formula & system & theory & remark & energy of the transition state relative to the neutral site alone and H2O in the gas [eV] & energy of the final state relative to the neutral site alone and H2O in the gas [eV] \\
\hline
regular C-C bond near the interface of SiO$_{2}$ with the (0001) and (000-1) faces of 4H-SiC (model 4) & 1.1 Å into the 4H-SiC from interface 1, the Si face, (0001), of 4H-SiC against SiO2, total charge 0, reaction: C-C + H2O → C-OH + H-C & HSE06 & one path at one site in one model; not checked against measurements & 3.63 & 1.44 \\